DFT results

WC run on trigonal Zr₆N₆TeS₂ (P-31m) (remark: doubtful: it includes the strain energy of another functional's geometry) finished: energy of mixing from Zr2N2Te and Zr2N2S in the P-3m1 structure = 45.90 meV/atom